Task: estimate the r2SCAN+rVV10 result for a free-standing (0001) film of 6 cation layers cut from wurtzite (P63mc) GaN (2×2 cell, with 1 × (Cl⁻ added on the positive face and H⁺ added on the negative face) per 35 Å² cell) (remark: not checked against measurements; without spin, though a triplet is lower in r2SCAN+rVV10; it may have no barrier to the lower form; only metastable).
Answer: mean metal–ligand bond distance ⟨d⟩ in metal layer 1 numbered from the positive polar face 1.959 Å, mean metal–ligand bond distance ⟨d⟩ in metal layer 2 numbered from the positive polar face 1.944 Å, mean metal–ligand bond distance ⟨d⟩ in metal layer 3 numbered from the positive polar face 1.941 Å, mean metal–ligand bond distance ⟨d⟩ in metal layer 4 numbered from the positive polar face 1.941 Å, mean metal–ligand bond distance ⟨d⟩ in metal layer 5 numbered from the positive polar face 1.938 Å and mean metal–ligand bond distance ⟨d⟩ in metal layer 6 numbered from the positive polar face 1.911 Å